Formula  Space group  System  Method  Remark  Mean distance from the Al site to its 12 nearest neighbours [Å]
AlBi4CaMn2  Pmm2, orthorhombic  in the unit cell of CaMgMn2Bi4  DFT (PBEsol)  doubtful: the result may have an error that comes from the set-up or the analysis  3.218
Ag3Al2Cu3  Pm, monoclinic  -  DFT-LDA  -  2.685